First-principles data

compound, case, theory, remark, result
clean Ir(111), "recoil ejection of Ir from the surface, kick 25° from the outward normal at a random open azimuth to the outermost Ir atom with 9 Ir-Ir bonds to the surface, 0.76 nm² cell at 0 K, single trajectory after a 12.25 eV recoil", r2SCAN molecular dynamics, -, magnetic moment within the Ir's atomic spheres (at 162.77 fs) 2.35 μB; magnetic moment within the Ir's atomic spheres (at 217.99 fs) 2.48 μB; magnetic moment within the Ir's atomic spheres (at 305.66 fs) 2.53 μB
bare a-Al2O3, "C atom (bonded to 3 H and Si; one of 3 alike) of intact adsorbed SiMe3Cl, at a coverage of 0.90/nm²", PBEsol ΔSCF on r2SCAN+rVV10 geometries, "its lab check passed, but had no case like this; one small patch, and a learned potential made the glass; at best metastable, as a reacted form is lower", "core-level C 1s binding energy (from the vacuum level of the adsorbate-free surface, calibrated to one measured line) 290.32 eV"